trigonal RbK₃(TeO₃)₂ (P3̄)
functional: r²SCAN
hole mass (in the ab plane): 6.2 m_e
hole mass (along c): 2.5 m_e

tetragonal GdErO₂Br₂ (P4mm)
functional: r2SCAN+rVV10
mean electron mass: 45.00 m_e

TiTa3Mo2 (P4/mmm)
functional: r²SCAN
bulk modulus: 199 GPa

orthorhombic V₃Ir₂Pt₃ (Immm)
functional: r²SCAN
elastic constant (C11): 404 GPa
elastic constant (C12): 200 GPa
elastic constant (C13): 180 GPa
elastic constant (C22): 386 GPa
elastic constant (C23): 181 GPa
elastic constant (C33): 340 GPa

rhombohedral SrCaNF (R3m)
functional: r²SCAN
elastic constant (C11): 134 GPa
elastic constant (C12): 45.9 GPa
elastic constant (C13): 17.4 GPa
elastic constant (C33): 138 GPa
elastic constant (C44): 5.3 GPa
elastic constant (C14): 1.3 GPa

Cd2VO3(PO4) (Cm)
functional: HSE
calculated band gap: 4.41 eV

orthorhombic FrLi₂P (Pmmn)
functional: r2SCAN+rVV10
nearest neighbours (Li–P): 2.53 Å
nearest neighbours (Fr–Li): 3.50 Å

monoclinic Rb₂Cu₂NiF₆ (C2/m)
functional: r2SCAN+U
volume: 15.6 Å³/atom

TmPtAl (Pnma)
functional: r²SCAN
states at the Fermi level per eV per atom of its element (Tm 5d): 0.48
states at the Fermi level per eV per atom of its element (Pt 5d): 0.14
states at the Fermi level per eV per atom of its element (Al 3p): 0.37

C18H12F2O6 (P21/c)
functional: r2SCAN+rVV10
hole mass (along b): 1.5 m_e

orthorhombic La₃RhAg₂ (Cmmm)
functional: r²SCAN
states at the Fermi level: 0.86 per eV per atom

Lu2Co2Pb (Cmmm)
functional: r²SCAN
states at the Fermi level: 0.26 per eV per atom

monoclinic LuYO₃ (C2)
functional: r²SCAN
bulk modulus: 156 GPa

tetragonal Cs₂NpSe₂Br₂ (I4/mmm)
functional: r2SCAN+rVV10
net moment: 0.00 μB/atom

monoclinic Ru₂Ir₃ (P2₁/m)
functional: r²SCAN
unscreened plasma energy of free electrons: 7.51 eV
least unscreened plasma energy over polarisations: 7.05 eV
sunlight absorbed by an opaque piece: 27 %
daylight through a 10 nm film: 8 %
width of hyperbolic range: 0.00 eV
mean interband ε2 from 800 to 2500 nm: 47

orthorhombic Li₂PbCdF₈ (Cmmm)
functional: r²SCAN
mean electron mass: 0.99 m_e

triclinic C₁₀H₂₄CdCl₂N₄S₂ (P1̄)
functional: r2SCAN+rVV10
mean electron mass: 3.40 m_e

orthorhombic vanadium(III) phosphate (Pnma)
functional: HSE
calculated least direct gap: 3.48 eV

triclinic C₃H₁₉NNa₂O₁₂P₂ (P1̄)
functional: r2SCAN+rVV10
bulk modulus: 36 GPa

orthorhombic Y₂RhPt (Pmc2₁)
functional: r²SCAN
calculated band gap: 0.00 eV

tetragonal Fr₂PbBr₂Cl₂ (I4/mmm)
functional: r2SCAN+rVV10
electrons per atom (filled shells, Pb 6s): 2.0
band centre from the valence band top (filled shells, Pb 6s): -6.55 eV
electrons per atom (filled shells, Pb 6p): 1.4
electrons per atom (filled shells, Br 4p): 5.6
band centre from the valence band top (filled shells, Br 4p): -1.59 eV
electrons per atom (filled shells, Cl 3p): 5.6

tetragonal TaNb₁₄Sb (P4/mmm)
functional: r²SCAN
mean Bader charge (Ta): -0.09 e
mean Bader charge (Nb): 0.09 e
mean Bader charge (Sb): -1.14 e

K6Na2MnW6O24·12H2O (R-3m)
functional: r2SCAN+U
sizes of spin moments (with spin-orbit coupling, Mn): 2.74 μB
net spin moment (with spin-orbit coupling): 3.00 μB per formula unit

NiRh6Ir5 (Cmmm)
functional: r²SCAN
electrons per atom (filled shells, Ni 3d): 8.8
band centre from the Fermi level (filled shells, Ni 3d): -1.81 eV
electrons per atom (filled shells, Rh 4d): 8.1
band centre from the Fermi level (filled shells, Rh 4d): -3.37 eV
electrons per atom (filled shells, Ir 5d): 7.8
band centre from the Fermi level (filled shells, Ir 5d): -3.77 eV

orthorhombic magnesium hydroxyfluoride (Pnma)
functional: r²SCAN
distance to the next valence band: 0.00 eV

monoclinic Ba₂USbSe₆ (P2₁/c)
functional: r2SCAN+rVV10
electrons per atom (filled shells, Ba 5p): 6.0
band centre from the valence band top (filled shells, Ba 5p): -12.75 eV
electrons per atom (filled shells, U 6d): 2.7
electrons per atom (filled shells, U 5f): 2.9
band centre from the valence band top (filled shells, U 5f): -1.05 eV
electrons per atom (filled shells, Sb 5s): 1.9

monoclinic K₅Hf₂F₁₃ (C2/m)
functional: r2SCAN shifted to the HSE06 gap
refractive index at 589 nm (nearly perpendicular to the ab plane): 1.43
refractive index at 589 nm (at 7° from a): 1.43
refractive index at 589 nm (along b): 1.44

tetragonal Ca₄NTe₂ (I4/mmm)
functional: r2SCAN+rVV10
permittivity at 633 nm (ε1): 2.9
permittivity at 633 nm (ε2): 0.73

triclinic C₁₂H₈Cl₂CoN₄S₂ (P1̄)
functional: r2SCAN+rVV10 shifted to the HSE06 gap
refractive index at long wavelengths: 1.86
electronic permittivity: 3.47
refractive index at 589 nm: 1.92
birefringence at long wavelengths: 0.288
birefringence at 589 nm: 0.344
Abbe number: 15

K3CuO2 (P41212)
functional: HSE
calculated band gap: 3.26 eV

tetragonal CaMnIrSi₂ (I4̄m2)
functional: r²SCAN
mean Bader charge (Ca): 1.38 e
mean Bader charge (Mn): 0.49 e
mean Bader charge (Ir): -1.77 e
mean Bader charge (Si): -0.05 e

orthorhombic Ba₂CuF₆ (Cmce)
functional: r²SCAN
bulk over shear modulus: 2.56
longitudinal sound speed: 3.99 km/s
transverse sound speed: 2.02 km/s
mean sound speed: 2.27 km/s
Debye temperature: 273 K
minimum lattice thermal conductivity: 0.73 W/(m K)